First-principles data

crystal  system  functional  remark  EA [eV]
Ga1 In1 Se2  two-dimensional structure  SCAN  doubtful: the cell isn't fully relaxed  4.41
Sb4S3SeTe2  sheet, +4% uniaxial strain along a shortest lattice vector  LDA  doubtful  4.93